Compound & System & Method & Remark & Result \\
\hline
the gas-phase protolysis MoF6 + (CH3)3CNH2 → Mo((CH3)3CNH)F5 + HF & - & r2SCAN-D4//ωB97X-D3(BJ) & the same calculation in ωB97M-V missed its lab check on transition metals' reaction enthalpies & ΔrH(298 K) 16.0 kJ/mol \\
the gas-phase reaction Hf(NMe2)4 + NH3 → Hf(NH2)(NMe2)3 + HNMe2 & - & transition-state theory on ωB97M-V//PBE0-D3(BJ) & not checked against measurements; the barrier from the reactants' complex may be much higher & log10(k′/s⁻¹), with k′ the pseudo-first-order rate constant at 100 Pa co-reactant and 200 °C 0.0; log10(k′/s⁻¹), with k′ the pseudo-first-order rate constant at 100 Pa co-reactant and 300 °C 0.4; log10(k′/s⁻¹), with k′ the pseudo-first-order rate constant at 100 Pa co-reactant and 400 °C 0.6 \\
Ca-substituted polar orthorhombic Hf₀.₅Zr₀.₅O₂ with Ca on 6.25% of cation sites and 3.12% of the O sites vacant to compensate it & (111) film at +2% biaxial strain, one quasi-random Hf15Zr15Ca2O62 cell & PBEsol & not checked against measurements & a lattice parameter 5.279 Å; b-axis length 5.083 Å; c-axis lattice constant 5.127 Å \\
O_i in a-Ga-Zn-O (Ga:Zn = 1:1) & at a site where it rests at charge 0 as a peroxide ion, with O bonded to Zn at 2.02 Å, Ga at 2.04 Å, Zn at 2.25 Å, and O bonded to Zn at 1.99 Å, Zn at 2.02 Å, Fermi level at the conduction band minimum, against ½O2 & DD-PBE0 & a learned potential made the glass; not checked against measurements, and a related check on crystals missed; a single hole may be bound too weakly; one site in one model & E_form, charge state -1 -0.60 eV \\